First-principles data

GFN1-xTB (tight binding) run on Al3P2As (P3m1, #156), -0.75% strain applied along the [1-100] axis finished: atomic volume = 21.4 A^3/atom
PET-OMAD-S+D3(BJ) (machine-learned potential) run on Mo2SSe2Te (P21/m, #11) finished: atomic volume = 19.3 A^3/atom